Calculated properties

formula, space group, system, functional, remark, result
FeAu7, Fm-3m, -, MACE-MPA-0 (machine-learned potential), not the ground state, bulk modulus B0 124 GPa
Mg3ZrAu4, Im-3m, -, DFT-PBEsol, -, "Voigt-Reuss-Hill Poisson ratio ν_VRH 0.343; polycrystalline longitudinal elastic wave velocity vl 3.808 km/s; speed of sound (shear waves, polycrystal) 1.863 km/s; Debye characteristic temperature from elastic data 237.7 K"
CsK2Cl3, P-3m1, -, DFT-r2SCAN, -, average volume per atom 34.7 Å3/atom
RbKZn2As2, P-3m1, -, DFT-HSE06, -, calculated minimum direct band gap 1.169 eV
ordered Al0.25In0.75O, Amm2, -, PBEsol+D3(BJ)-ATM, -, average electronic part of the relative permittivity 5.219; isotropically averaged refractive index n(λ → ∞) 2.284
IrRhSn4, P4/mmm, -, DFT-r2SCAN, -, calculated bandgap 0.00 eV
ordered PbSe0.8Te0.2, C2/m, "ε_[001] = +0.75%, uniaxial", HISS, -, calculated bandgap 0.90 eV
NbRh3, Pm-3m, -3% biaxial strain in the (110) plane, DFT-PBEsol, -, DOS within ~0.2 eV of EF 0.536 states/eV per atom; ⟨vF⟩ 5.451 10⁵ m/s; strain energy 50.00 meV/atom; average in-plane stress (σxx + σyy)/2 (tensile > 0) -19.48 GPa
AgCu2AsS4, Pmn2_1, -, DFT-r2SCAN, -, average volume per atom 19.5 Å3/atom
D023 Pd3In, -, -, PET-MAD-S 1.6 (machine-learned potential), -, lowest optical phonon frequency at Γ (imaginary shown as negative) 93.54 cm-1
In2Al3P4As, R3m, -, DFT (LDA), -, electron effective mass m* 0.35 m0
alpha-CO, -, at 0.5 GPa, DFT (LDA), -, lowest optical phonon frequency at Γ (imaginary shown as negative) -40.83 cm-1